Q: What does AM05 give for a (100) film of TaZrN (about 8 Å thick, with Nb for the outermost Zr)?
A: The density of states within about 0.2 eV of the Fermi level is 0.789 states/eV per atom.

Task: estimate the HSE06 result for ordered Hf0.125Zr0.125Ti0.75O2 (P1, triclinic) (remark: doubtful: the cells may differ in a second way, such as a distortion that only some of them made, so their differences needn't come from the stated change).
Answer: computed band gap 3.8 eV

Task: estimate the r2SCAN result for the (11-20) surface of SnGe (P63mc) (8.6 Å film, hydrogen-capped).
Answer: computed band gap 1.5 eV

Q: What does PBEsol give for a neutral Nb vacancy in VNbCN (P3m1) (under -1.5% of biaxial strain in the (0001) plane, 36-atom cell)?
A: The density of states within about 0.4 eV of the Fermi level is 0.441 states/eV per atom.